According to transition-state theory with Eckart tunneling on ωB97M-V//ωB97X-D3(BJ), the homogeneous gas-phase protolytic reaction between Zn(C2H5)2 and H2O2 producing Zn(C2H5)(OOH) and C2H6 (remark: this method missed its lab check on rates) has a log10 of the rate constant in cm³ molecule⁻¹ s⁻¹ (100 °C, high-pressure limit) of -21.9, a log10 of the rate constant in cm³ molecule⁻¹ s⁻¹ (200 °C, high-pressure limit) of -20.4, a log10 of the rate constant in cm³ molecule⁻¹ s⁻¹ (300 °C, high-pressure limit) of -19.4 and a log10 of the rate constant in cm³ molecule⁻¹ s⁻¹ (400 °C, high-pressure limit) of -18.6.
According to transition-state theory with Eckart tunneling on ωB97M-V//ωB97X-D3(BJ), the gas-phase protolysis Ru(Me-amd)2(CO)2 + (CH3)2NNH2 → Ru(CH3N(CH3)NH)(Me-amd)(CO)2 + HMe-amd (HMe-amd: N,N'-dimethylacetamidine, Me-amd: N,N'-dimethylacetamidinate) (remark: this method missed its lab check on rates; overstated, as the saddle lies below the reactants) has a log10 of the rate constant in cm³ molecule⁻¹ s⁻¹ (100 °C, high-pressure limit) of -16.8, a log10 of the rate constant in cm³ molecule⁻¹ s⁻¹ (200 °C, high-pressure limit) of -15.1, a log10 of the rate constant in cm³ molecule⁻¹ s⁻¹ (300 °C, high-pressure limit) of -14.5 and a log10 of the rate constant in cm³ molecule⁻¹ s⁻¹ (400 °C, high-pressure limit) of -14.7.
According to transition-state theory with Eckart tunneling on CCSD(T)//ωB97X-D3(BJ), the gas-phase formation of SnBrCl and BBr2Cl from SnCl2 and BBr3 via ligand exchange (remark: not checked against measurements; overstated, as the saddle lies below the reactants; its basis overbinds saddles with such heavy atoms, so the barrier is probably too low) has a log10 of the rate constant in cm³ molecule⁻¹ s⁻¹ (100 °C, high-pressure limit) of -13.1, a log10 of the rate constant in cm³ molecule⁻¹ s⁻¹ (200 °C, high-pressure limit) of -13.5, a log10 of the rate constant in cm³ molecule⁻¹ s⁻¹ (300 °C, high-pressure limit) of -13.8 and a log10 of the rate constant in cm³ molecule⁻¹ s⁻¹ (400 °C, high-pressure limit) of -13.9.
At the transition-state theory with Eckart tunneling on ωB97M-V//ωB97X-D3(BJ) level, gas-phase abstraction from SiH(CH3)3 by atomic chlorine to form Si(CH3)3 and HCl (remark: in ωB97M-V at 300 °C it's limited by collisions, so only an upper bound; overstated, as the saddle lies below the reactants) shows a log10 of the rate constant in cm³ molecule⁻¹ s⁻¹ (100 °C, high-pressure limit) of -9.3, a log10 of the rate constant in cm³ molecule⁻¹ s⁻¹ (200 °C, high-pressure limit) of -9.3, a log10 of the rate constant in cm³ molecule⁻¹ s⁻¹ (300 °C, high-pressure limit) of -9.3 and a log10 of the rate constant in cm³ molecule⁻¹ s⁻¹ (400 °C, high-pressure limit) of -9.2.
According to transition-state theory with Eckart tunneling on r2SCAN-D4//ωB97X-D3(BJ), the gas-phase reaction Hf(CH3O)(MeCp)2(CH3) + SiH3NHSiH3 → Hf(N(SiH3)2)(CH3O)(MeCp)2 + CH4 (second reactant: a molecular model of an imide bridge; surface modeled: silicon nitride) (remark: not checked against measurements) has a log10 of the rate constant in cm³ molecule⁻¹ s⁻¹ (100 °C, high-pressure limit) of -26.8, a log10 of the rate constant in cm³ molecule⁻¹ s⁻¹ (200 °C, high-pressure limit) of -24.8, a log10 of the rate constant in cm³ molecule⁻¹ s⁻¹ (300 °C, high-pressure limit) of -23.4 and a log10 of the rate constant in cm³ molecule⁻¹ s⁻¹ (400 °C, high-pressure limit) of -22.3.
At the transition-state theory with Eckart tunneling on ωB97M-V//ωB97X-D3(BJ) level, the insertion reaction VOCl3 + SiF2 → VO(SiClF2)Cl2 in the gas phase (remark: this method missed its lab check on rates; may be far slower at low pressure) shows a log10 of the rate constant in cm³ molecule⁻¹ s⁻¹ (100 °C, high-pressure limit) of -16.0, a log10 of the rate constant in cm³ molecule⁻¹ s⁻¹ (200 °C, high-pressure limit) of -15.6, a log10 of the rate constant in cm³ molecule⁻¹ s⁻¹ (300 °C, high-pressure limit) of -15.3 and a log10 of the rate constant in cm³ molecule⁻¹ s⁻¹ (400 °C, high-pressure limit) of -15.1.
At the transition-state theory with Eckart tunneling on r2SCAN-D4//ωB97X-D3(BJ) level, the gas-phase abstraction MoH2(EtCp)2 + OH → MoH2(cyclo[C(CH2CH2)CHCHCHCH])(EtCp) + H2O (remark: not checked against measurements) shows a log10 of the rate constant in cm³ molecule⁻¹ s⁻¹ (100 °C, high-pressure limit) of -9.5, a log10 of the rate constant in cm³ molecule⁻¹ s⁻¹ (200 °C, high-pressure limit) of -10.0, a log10 of the rate constant in cm³ molecule⁻¹ s⁻¹ (300 °C, high-pressure limit) of -10.4 and a log10 of the rate constant in cm³ molecule⁻¹ s⁻¹ (400 °C, high-pressure limit) of -10.6.
At the transition-state theory with Eckart tunneling on PW6B95-D3(BJ)//ωB97X-D3(BJ) level, the gas-phase reaction Rh(hfac)(CO) + H2O → RhH(hfac)(OH)(CO) (hfac: hexafluoroacetylacetonate) (remark: the same calculation in ωB97M-V missed its lab check on rates; may be far slower at low pressure) shows a log10 of the rate constant in cm³ molecule⁻¹ s⁻¹ (100 °C, high-pressure limit) of -16.9, a log10 of the rate constant in cm³ molecule⁻¹ s⁻¹ (200 °C, high-pressure limit) of -16.2, a log10 of the rate constant in cm³ molecule⁻¹ s⁻¹ (300 °C, high-pressure limit) of -15.8 and a log10 of the rate constant in cm³ molecule⁻¹ s⁻¹ (400 °C, high-pressure limit) of -15.4.
According to transition-state theory with Eckart tunneling on PW6B95-D3(BJ)//ωB97X-D3(BJ), the homogeneous gas-phase protolytic reaction between TiCl4 and PH3 producing Ti(PH2)Cl3 and HCl (remark: the same calculation in ωB97M-V missed its lab check on rates) has a log10 of the rate constant in cm³ molecule⁻¹ s⁻¹ (100 °C, high-pressure limit) of -33.5, a log10 of the rate constant in cm³ molecule⁻¹ s⁻¹ (200 °C, high-pressure limit) of -29.1, a log10 of the rate constant in cm³ molecule⁻¹ s⁻¹ (300 °C, high-pressure limit) of -26.1 and a log10 of the rate constant in cm³ molecule⁻¹ s⁻¹ (400 °C, high-pressure limit) of -24.0.
At the transition-state theory with Eckart tunneling on PBE0-D3(BJ)//ωB97X-D3(BJ) level, the gas-phase formation of VCl3I and SiH2ClI from VCl4 and SiH2I2 via ligand exchange (remark: not checked against measurements) shows a log10 of the rate constant in cm³ molecule⁻¹ s⁻¹ (100 °C, high-pressure limit) of -26.7, a log10 of the rate constant in cm³ molecule⁻¹ s⁻¹ (200 °C, high-pressure limit) of -24.2, a log10 of the rate constant in cm³ molecule⁻¹ s⁻¹ (300 °C, high-pressure limit) of -22.5 and a log10 of the rate constant in cm³ molecule⁻¹ s⁻¹ (400 °C, high-pressure limit) of -21.3.
At the transition-state theory with Eckart tunneling on PBE0-D3(BJ)//ωB97X-D3(BJ) level, the gas-phase reaction Ru(C2H5)Cp(CO)2 + SiCl(OSiH3)3 → Ru(C2H5)Cl(CO)2 + Si(OSiH3)3(cyclo[CHCHCHCHCH]) (second reactant: a molecular model of a chloride; surface modeled: silica) (remark: not checked against measurements) shows a log10 of the rate constant in cm³ molecule⁻¹ s⁻¹ (100 °C, high-pressure limit) of -47.0, a log10 of the rate constant in cm³ molecule⁻¹ s⁻¹ (200 °C, high-pressure limit) of -40.8, a log10 of the rate constant in cm³ molecule⁻¹ s⁻¹ (300 °C, high-pressure limit) of -36.7 and a log10 of the rate constant in cm³ molecule⁻¹ s⁻¹ (400 °C, high-pressure limit) of -33.8.
According to transition-state theory with Eckart tunneling on CCSD(T)//ωB97X-D3(BJ), the gas-phase oxidative addition Rh(MeCp) + CH4 → RhH(MeCp)(CH3) (remark: the same calculation in ωB97M-V missed its lab check on rates; needs a change of spin, so may be far slower; may be far slower at low pressure; its basis overbinds saddles with such heavy atoms, so the barrier is probably too low) has a log10 of the rate constant in cm³ molecule⁻¹ s⁻¹ (100 °C, singlet path, high-pressure limit) of -11.1, a log10 of the rate constant in cm³ molecule⁻¹ s⁻¹ (200 °C, singlet path, high-pressure limit) of -11.6, a log10 of the rate constant in cm³ molecule⁻¹ s⁻¹ (300 °C, singlet path, high-pressure limit) of -11.9 and a log10 of the rate constant in cm³ molecule⁻¹ s⁻¹ (400 °C, singlet path, high-pressure limit) of -12.0.
At the transition-state theory with Eckart tunneling on PBE0-D3(BJ)//ωB97X-D3(BJ) level, the gas-phase protolysis Mo(N(CH3)2)4 + (CH3)3CNH2 → Mo((CH3)3CNH)(N(CH3)2)3 + HN(CH3)2 (remark: the same calculation in ωB97M-V missed its lab check on rates; part of the path wasn't followed, so the barrier may be higher) shows a log10 of the rate constant in cm³ molecule⁻¹ s⁻¹ (100 °C, high-pressure limit) of -26.8, a log10 of the rate constant in cm³ molecule⁻¹ s⁻¹ (200 °C, high-pressure limit) of -24.5, a log10 of the rate constant in cm³ molecule⁻¹ s⁻¹ (300 °C, high-pressure limit) of -22.9 and a log10 of the rate constant in cm³ molecule⁻¹ s⁻¹ (400 °C, high-pressure limit) of -21.8.
At the transition-state theory with Eckart tunneling on PW6B95-D3(BJ)//ωB97X-D3(BJ) level, the silylation channel of the gas-phase BBr3 + SiHCl3 reaction leading to BBr2SiCl3 + HBr (remark: not checked against measurements) shows a log10 of the rate constant in cm³ molecule⁻¹ s⁻¹ (100 °C, high-pressure limit) of -35.9, a log10 of the rate constant in cm³ molecule⁻¹ s⁻¹ (200 °C, high-pressure limit) of -31.5, a log10 of the rate constant in cm³ molecule⁻¹ s⁻¹ (300 °C, high-pressure limit) of -28.6 and a log10 of the rate constant in cm³ molecule⁻¹ s⁻¹ (400 °C, high-pressure limit) of -26.5.
At the transition-state theory with Eckart tunneling on r2SCAN-D4//ωB97X-D3(BJ) level, the silylation channel of the gas-phase VOCl3 + SiHCl3 reaction leading to VO(SiCl3)Cl2 + HCl (remark: not checked against measurements) shows a log10 of the rate constant in cm³ molecule⁻¹ s⁻¹ (100 °C, high-pressure limit) of -37.9, a log10 of the rate constant in cm³ molecule⁻¹ s⁻¹ (200 °C, high-pressure limit) of -32.9, a log10 of the rate constant in cm³ molecule⁻¹ s⁻¹ (300 °C, high-pressure limit) of -29.7 and a log10 of the rate constant in cm³ molecule⁻¹ s⁻¹ (400 °C, high-pressure limit) of -27.4.
According to transition-state theory with Eckart tunneling on PW6B95-D3(BJ)//ωB97X-D3(BJ), the homogeneous gas-phase protolytic reaction between Sn(CH3)(NH2)3 and NH3 producing Sn(NH2)4 and CH4 (remark: the same calculation in ωB97M-V missed its lab check on rates) has a log10 of the rate constant in cm³ molecule⁻¹ s⁻¹ (100 °C, high-pressure limit) of -35.5, a log10 of the rate constant in cm³ molecule⁻¹ s⁻¹ (200 °C, high-pressure limit) of -31.1, a log10 of the rate constant in cm³ molecule⁻¹ s⁻¹ (300 °C, high-pressure limit) of -28.2 and a log10 of the rate constant in cm³ molecule⁻¹ s⁻¹ (400 °C, high-pressure limit) of -26.1.